HSE06 predicts that a Mg dopant on a Na site in Cs1 Na1 Te1 (P4/nmm) (remark: further charges may be stable) has a (+/0) level relative to the valence band maximum of 2.84 eV and a (+/0) level's depth below the conduction band minimum of 0.06 eV. HSE06 predicts that the (010) surface of BaLaAgTe3 (Cmcm) (ending in Ba over 2 Te, from the bulk band edges) has an ionization potential of 3.6 eV. r2SCAN predicts that the (111) surface of Co3CdN (Pm-3m) (ending in N over Co3Cd) has an E$_{vac}$ − E$_F$ of 4.7 eV. r2SCAN with HSE06 band edges predicts that Pb vacancy in PbVSbO6 (P312) (in the growth that favours it most) (remark: further charges may be stable; The perfect crystal gains by a distortion that a defect or a carrier set off in another calculation, so it is probably unstable at 0 K, and these numbers are for the undistorted form) has a formation energy with the Fermi level at midgap of 1.83 eV. r2SCAN+U gives the (110) face of Bi1 Ge1 Mn1 O5 (C2/c) (O termination above GeO, from the bulk band edges) a conduction band minimum below the vacuum level of 5.0 eV. r2SCAN gives a neutral Ba vacancy in BaYCuS3 (Cmcm) (Ba-rich) a ΔE$_f$ of 6.0 eV. HSE06 predicts that Ge on Se's site in 2H-WSe2 (P63/mmc) has a zero-phonon line energy E$_{ZPL}$ for capture of an electron by the defect with charge 0 of 0.93 eV, a Franck–Condon shift for electron capture at charge 0 of 0.33 eV, a mean energy of the phonons coupled to electron capture by a center of charge 0 of 23 meV, a Huang–Rhys factor (lower bound) for electron capture in the 0 charge state of 14.8, a classical nonradiative multiphonon (NMP) barrier for electron capture in charge state 0 of 0.27 eV and a free-to-bound emission peak (radiative electron capture, initial q = 0) of 0.60 eV. r2SCAN+rVV10 predicts that YHBrCl (R3m) has an exfoliation energy of 13.2 meV/Å², an E$_{exf}$ per atom of 41 meV atom⁻¹, a vacuum potential jump across the isolated layer of 0.05 eV, an out-of-plane distance between a layer's outermost nuclei of 3.66 angstrom and a lattice strain on going from bulk to free-standing monolayer of 0.0 %. HSE06 gives a N dopant on an O site in orthorhombic Ba$_2$SiO$_4$ (Wyckoff site 4c, atomic coordinates 0.49, 0.25, 0.58) a luminescence band width at 300 K for capture of an electron by the defect with charge 0 of 0.70 eV. r2SCAN with HSE06 band edges gives a Be dopant on an Al site in α-AlF$_3$ (remark: further charges may be stable) an unpaired-spin count for q = 0 of 1 and an unpaired-spin count for q = -1 of 0.00. r2SCAN predicts that Au hopping between interstitial positions in polar orthorhombic HfO$_2$ (Pca2$_1$) (-1 charge state) (remark: In r2SCAN a form with the displaced host atom further from the guest, or the host further rearranged, lies up to 0.1 eV below the lowest compact form) has a migration barrier height along [0 0 1] of 1.36 eV, an activation barrier for migration along the (0 1 0) plane (upper bound) of 1.48 eV and an upper-bound estimate of the three-dimensional migration energy barrier of 2.66 eV. r2SCAN predicts that a neutral As vacancy in W2As3 (C2/m) (site 4i at 0.39 0 0.87, As-rich) has a ΔE$_f$ of 2.1 eV.